Compound; Symmetry; Method; Remark; Energy liberated by reaction with solid H2O [eV per molecule]
LaCrO3; Pnma; r2SCAN+U; -; 0.08
cerium beryllium chromium oxide (Ce3Be3Cr2O12); No. 230; r2SCAN+U; the crystal is unstable; 1.89